With r²SCAN, we obtain for nickel at the gold position in Ba₂Au (P3̄m1, #164) (1 of 9 replaced) a unit-cell edge length a of 4.733 Å, a c-axis length of 7.692 Å, a ⟨dNN⟩ (dopant site, 6-fold coordination) of 3.114 Å and a relative change in mean atomic volume of -1.478 %.
With r²SCAN, we obtain for bismuth at the germanium position in Nb₄AlGeC₂ (P6̄m2, #187) (25% Bi-doped) a unit-cell edge length a of 3.188 Å, a c-axis length of 13.41 Å, a ⟨dNN⟩ (dopant site, 6-fold coordination) of 2.840 Å and a relative change in mean atomic volume of 2.080 %.
With r²SCAN, we obtain for BeHg₄Se₅ (I4̄, #82) a unit-cell edge length a of 9.395 Å and a c-axis length of 5.987 Å.
With r²SCAN, we obtain for a sheet of InGa3Se3S a unit-cell edge length a of 3.785 Å, a length of lattice vector b of 6.568 Å and a thickness t measured between outermost atomic centres of 5.070 Å.
With GGA-PBEsol, we obtain for selenium at the titanium position in anatase TiO₂ (1 of 10 replaced) a unit-cell edge length a of 3.801 Å, a c-axis length of 9.607 Å, a ⟨dNN⟩ (dopant site, 6-fold coordination) of 2.038 Å and a relative change in mean atomic volume of 2.206 %.
Calculations on In₂GaBP₄ (Pm, #6) with r²SCAN yield a unit-cell edge length a of 6.675 Å, a length of lattice vector b of 3.863 Å and a c-axis length of 6.776 Å.
Calculations on As substituting for Si (next to 1 Ge, 4 Si and 5 W) in W3GeSi5 (Fmm2) (1 in 15) with r²SCAN yield a unit-cell edge length a of 4.584 Å, a length of lattice vector b of 13.75 Å, a c-axis length of 7.889 Å, a ⟨dNN⟩ (dopant site, 10-fold coordination) of 2.666 Å and a relative change in mean atomic volume of 0.941 %.
Calculations on sulfur at the oxygen position (5-fold site) in Sr₂MgTeO₆ (C2/m, #12) (1 of 24 replaced) with HSE yield a unit-cell edge length a of 9.915 Å, a length of lattice vector b of 5.599 Å, a c-axis length of 5.635 Å, a ⟨dNN⟩ (dopant site, 2-fold coordination) of 2.333 Å and a relative change in mean atomic volume of 3.922 %.
With r²SCAN, we obtain for Ag₂GaGeTe₄ (I4̄, #82) a unit-cell edge length a of 6.408 Å and a c-axis length of 12.41 Å.
With r²SCAN, we obtain for nitrogen at the carbon position (site 2 of 7) in TaSi₆C₇ (R3m, #160) (4.76% N-doped) a unit-cell edge length a of 3.104 Å, a c-axis length of 54.53 Å, a ⟨dNN⟩ (dopant site, 3-fold coordination) of 1.871 Å and a relative change in mean atomic volume of -0.539 %.
Calculations on NpSi₂ (C2/c, #15) with GGA-PBEsol yield a unit-cell edge length a of 5.486 Å, a length of lattice vector b of 5.480 Å and a c-axis length of 7.522 Å.
Calculations on Pt₂AuSn₄ (R3̄m, #166) with r²SCAN yield a unit-cell edge length a of 4.397 Å, a c-axis length of 27.65 Å, a crystal density of 11.43 g/cm^3, a mean nearest-neighbor separation of 2.751 Å and a shortest interatomic distance of 2.696 Å.
With r²SCAN, we obtain for phosphorus at the selenium position (next to 4 Cd) in Cd₃Zn₃Se₂Te₄ (Pm, #6) (1 of 4 replaced) a unit-cell edge length a of 7.510 Å, a length of lattice vector b of 4.354 Å, a c-axis length of 10.77 Å, a ⟨dNN⟩ (dopant site, 4-fold coordination) of 2.500 Å and a relative change in mean atomic volume of -1.168 %.
With r²SCAN, we obtain for PtNi₂ (C2/m, #12) a unit-cell edge length a of 8.097 Å, a length of lattice vector b of 3.696 Å, a c-axis length of 5.171 Å, a crystal density of 14.04 g/cm^3, a mean nearest-neighbor separation of 2.543 Å and a conventional unit cell angle β of 107.1 °.
With r²SCAN, we obtain for germanium at the aluminum position (site 1 of 4) in Al₆As₅Sb (Pmm2, #25) (1 of 12 replaced) a unit-cell edge length a of 4.106 Å, a length of lattice vector b of 12.23 Å, a c-axis length of 5.740 Å, a ⟨dNN⟩ (dopant site, 4-fold coordination) of 2.565 Å and a relative change in mean atomic volume of 0.536 %.
With GGA-PBEsol, we obtain for N substituting for O in Ni3O4 (I41/amd) (1 in 16) (remark: doubtful) a unit-cell edge length a of 5.669 Å, a c-axis length of 8.018 Å, a ⟨dNN⟩ (dopant site, 4-fold coordination) of 1.860 Å and a relative change in mean atomic volume of -0.412 %.